Computed values

Calculations on the reaction Mo(cht)(CO)3 → Mo(cht)(CO)2* + CO (Mo(cht)(CO)3 = tricarbonyl(cycloheptatriene)molybdenum) at a full inhibitor layer of bis(dimethylamino)dimethylsilane (bound by SiMe2(NMe2)2 + H* → SiC4H12N* + C2H7N; 2.1 per nm²) on amorphous SiO2 with 4.1×10¹⁴ OH/cm² (1.45 nm² periodic slab, gas held at 10 Pa) with transition-state theory on rev-vdW-DF2//r²SCAN+rVV10 (remark: not checked against measurements; an unconfirmed saddle; one patch of a glass that a learned potential made; other bonds change too; the slab has a lower form; with estimated vibrations) yield a log10 k_fwd (k_fwd in s⁻¹, adsorbed reactant) at 250 °C of -10.6. With transition-state theory on optB88-vdW//r²SCAN+rVV10, we obtain for the reaction [C2H3O2]* + Ru(EtCp)2 → EtCp* + [C2H3O2]Ru(EtCp)* (Ru(EtCp)2 = bis(ethylcyclopentadienyl)ruthenium) at a full inhibitor layer of acetic acid (bound by AcOH → C2H3O2* + ½ H2; 5.6 per nm²) on bare TiN(100) (1.78 nm² cell, gas at 10 Pa) (remark: not checked against measurements; from a constrained structure, not a true saddle; with estimated vibrations) a log10 k_fwd (k_fwd in s⁻¹, adsorbed reactant) at 250 °C of -33.7. Calculations on the reaction O-[C3H7Cl2Si]* + MoCl5 → O-MoCl4* + [C3H7Cl2Si]Cl at a full inhibitor layer of trichloro(propyl)silane (bound by Si(nPr)Cl3 + H* → SiC3H7Cl2* + HCl; 2.7 per nm²) on amorphous Al2O3 with 7.2×10¹⁴ OH/cm² (1.11 nm² periodic slab, gas held at 10 Pa) with transition-state theory on optB88-vdW//r²SCAN+rVV10 (remark: not checked against measurements; one patch of a glass that a learned potential made; the slab has a lower form; with estimated vibrations) yield a log10 k_fwd (k_fwd in s⁻¹, adsorbed reactant) at 400 °C of -2.1. With transition-state theory on HSE06-D3(BJ)//r²SCAN+rVV10, we obtain for the reaction O-H* + HfI4 → O-HfI3* + HI at a full inhibitor layer of ethanol (bound by EtOH + OH* → C2H5O* + H2O; 5.9 per nm²), less one molecule per cell, on amorphous HfO2 with 6.7 OH per nm² (1.19 nm² cell, gas at 10 Pa) (remark: not checked against measurements; a lower path may exist; an unconfirmed saddle; one patch of a glass that a learned potential made; with estimated vibrations) a log10 k_fwd (k_fwd in s⁻¹, adsorbed reactant) at 250 °C of 0.2. With transition-state theory on optB88-vdW//r²SCAN+rVV10, we obtain for the reaction MoOF4 → MoF4* + O* on bare (0001) face of ruthenium (1.01 nm² periodic slab, gas held at 10 Pa) (remark: r2SCAN+rVV10 missed its lab check on sticking probabilities; a lower path may exist; a structure isn't fully relaxed; an unconfirmed saddle; the adsorbed molecule has a nearly broken bond; with estimated vibrations) a log10 k_fwd (k_fwd in s⁻¹, adsorbed reactant) at 250 °C of 9.1. Calculations on the reaction Mo(MeCp)(CO)2(NO) → Mo(CO)2(NO)* + MeCp* (Mo(MeCp)(CO)2(NO) = dicarbonyl(methylcyclopentadienyl)(nitrosyl)molybdenum) on Cu2O(100) with bridging OH at an areal density of 5.6/nm², standing in for copper's native oxide (1.43 nm² periodic slab, gas held at 10 Pa) with transition-state theory on optB88-vdW//r²SCAN+rVV10 (remark: r2SCAN+rVV10 missed its lab check on sticking probabilities; with estimated vibrations) yield a log10 k_fwd (k_fwd in s⁻¹, adsorbed reactant) at 250 °C of -4.7. Calculations on the reaction [S]* + AlCl3 → Cl* + [S]AlCl2* at a full inhibitor layer of butanethiol (bound by BuSH → C4H9* + S* + ½ H2; 2.7 per nm²) on bare (110) face of tungsten (1.48 nm² periodic slab, gas held at 10 Pa) with transition-state theory on rev-vdW-DF2//r²SCAN+rVV10 (remark: not checked against measurements; an unconfirmed saddle; with estimated vibrations) yield a log10 k_fwd (k_fwd in s⁻¹, adsorbed reactant) at 250 °C of -1.5. Calculations on the reaction MoCl5 → MoCl4* + Cl* (opening one of the surface's Si-N bonds) on amorphous Si3N4 with 4.3 F and 4.3 NH per nm² (1.16 nm² cell, gas at 10 Pa) with transition-state theory on optB88-vdW//r²SCAN+rVV10 (remark: r2SCAN+rVV10 missed its lab check on sticking probabilities; its edge-sharing tetrahedra may be unusually reactive; one patch of a glass that a learned potential made; the slab has a lower form; with estimated vibrations) yield a log10 k_fwd (k_fwd in s⁻¹, adsorbed reactant) at 250 °C of 9.1. Calculations on the reaction Si-H* + SiMe3(NMe2) → Si-NMe2* + SiHMe3 (SiMe3(NMe2) = (dimethylamino)trimethylsilane) on NH2/H-terminated Si(100)-(2×1) (one of each per dimer, all NH2 on the same side of the dimer row) (1.18 nm² periodic slab, gas held at 10 Pa) with transition-state theory on rev-vdW-DF2//r²SCAN+rVV10 (remark: this method missed its lab check on sticking probabilities; a higher saddle may lie on the way; an unconfirmed saddle; from a constrained structure, not a true saddle; with estimated vibrations) yield a log10 k_fwd (k_fwd in s⁻¹, adsorbed reactant) at 250 °C of -4.6.